First-principles data

## Ca8Rh (Fm-3m), (111)-oriented surface, d_slab = 19.1 Å
GGA-PBEsol results
workfunction: 2.81 eV

## Pd5Sn (Cmmm), (100)-oriented surface, d_slab = 8.0 Å
r2SCAN+SOC results
workfunction: 4.82 eV

## CaPtSi (Pnma), (010)-oriented surface, d_slab = 8.7 Å
r²SCAN results
workfunction: 3.44 eV

## PtCuAl3 (P3m1), (11-20)-oriented surface, d_slab = 8.4 Å
AM05 results
workfunction: 4.46 eV

## plutonium tribromide (PuBr3) (Cmcm), two-dimensional structure, 2L
rVV10+SOC results
remark: doubtful
workfunction: 5.58 eV

## Ti6BP2 (P-62m), (10-10)-oriented surface, d_slab = 22.6 Å
r²SCAN results
workfunction: 3.85 eV

## K2N2F (C2/m), (010)-oriented surface, d_slab = 3.8 Å
GGA-PBEsol results
workfunction: 1.37 eV

## Zr2VN2 (C2/m), (110)-oriented surface, d_slab = 12.3 Å
GGA-PBEsol results
workfunction: 2.92 eV

## Ti4AuZn (P4/mmm), (110)-oriented surface, d_slab = 8.5 Å
r²SCAN results
workfunction: 4.26 eV

## IrBiO4 (P21/c), (001) surface, 11.0 Å film
vdW-DF-cx results
workfunction: 5.16 eV

## V3Ru (Cmcm), (001)-oriented surface, d_slab = 10.4 Å
HSE03 results
workfunction: 4.65 eV

## YPd2Au8, (100) thin film, ~7 Å thick, indexed on the ordered crystal's axes
r²SCAN results
workfunction: 4.76 eV

## UOS (P4/nmm), (100) surface, 9.4 Å film
GGA-PBEsol results
remark: doubtful
workfunction: 4.36 eV

## VRh3 (P63/mmc), (0001)-oriented surface, d_slab = 12.8 Å
DFT-LDA results
workfunction: 5.13 eV

## titanium trichloride (TiCl3) (C2/c), two-dimensional structure, 1-layer
DFT-LDA results
remark: doubtful
workfunction: 5.12 eV

## Pd3S2 (R32), (10-11)-oriented surface, d_slab = 17.5 Å
r²SCAN results
workfunction: 4.89 eV

## Ta4W4Mo3 (C2/m), (100) surface, 14.3 Å film
MGGAC results
workfunction: 3.90 eV

## La2NiAgZn (P21/m), (001)-oriented surface, d_slab = 20.7 Å
WC results
workfunction: 2.42 eV

## MnAlSi (P4/nmm), (001)-oriented surface, d_slab = 17.1 Å
r²SCAN results
remark: doubtful
workfunction: 4.79 eV

## CaScAu4, (110) film, about 10 Å thick, with Ag for the outermost Au
TM results
workfunction: 3.59 eV

## La3BiSe2 (P-3m1), (10-10)-oriented surface, d_slab = 3.8 Å
SCAN+rVV10 results
remark: doubtful
workfunction: 3.98 eV

## Ti2Ge (I4/mcm), (101)-oriented surface, d_slab = 3.9 Å
GGA-PBEsol results
workfunction: 4.00 eV

## Zr2N (P-3m1), (10-10) surface, 5.6 Å film
HSE results
workfunction: 3.12 eV

## Nb4O5 (P42/nmc), (001)-oriented surface, d_slab = 9.6 Å
GGA-PBEsol results
workfunction: 4.10 eV

## Pd2Te2SeS, Br-for-Se substitution in a sheet, site fraction 1/4
HSE06+D3(BJ) results
remark: doubtful
workfunction: 6.19 eV

## Pt5PdCu6 (P2/m), (001)-oriented surface, d_slab = 6.5 Å
r2SCAN+D3(BJ)-ATM results
workfunction: 5.34 eV

## Zr3Ir2RhGa3 (P-62m), (10-10)-oriented surface, d_slab = 18.6 Å
rev-vdW-DF2 results
workfunction: 4.34 eV

## Ta2NbGe2 (P4/mbm), (100)-oriented surface, d_slab = 6.8 Å
WC results
workfunction: 4.58 eV

## Y5ZrN6 (C2/m), (010)-oriented surface, d_slab = 10.2 Å
r²SCAN results
workfunction: 2.75 eV

## GaAlGe, (110) film, about 11 Å thick (on the ordered crystal's own axes)
r²SCAN results
workfunction: 4.40 eV

## ZrNiAuAl (P-3m1), (10-10)-oriented surface, d_slab = 14.7 Å
HSE results
workfunction: 3.74 eV

## HfTa2Nb2C5 (C2/m), (001)-oriented surface, d_slab = 10.0 Å
GGA-PBEsol results
workfunction: 3.88 eV